C2H5 on CO-precovered Ru(0001) (9.8 CO/nm²), slab area 1.02 × 10⁻¹⁴ cm² per cell by rev-vdW-DF2 => d_min(C–Ru), adsorbate C to surface Ru 2.18 angstrom, d_min(H–Ru), adsorbate H to surface Ru 1.94 angstrom, longest C-H bond length in the adsorbate 1.15 angstrom, internal C-C bond length of the adsorbate 1.52 angstrom
CH2CNH/RuAl(110) with mixed Al/Ru termination by rev-vdW-DF2 => d_min(C–Ru), adsorbate C to surface Ru 2.04 angstrom, d_min(N–Al), adsorbate N to surface Al 1.93 angstrom, d_min(N–Ru), adsorbate N to surface Ru 2.23 angstrom, adsorbate C–H bond length 1.09 angstrom, internal C-C bond length of the adsorbate 1.41 angstrom, adsorbate C–N bond length 1.39 angstrom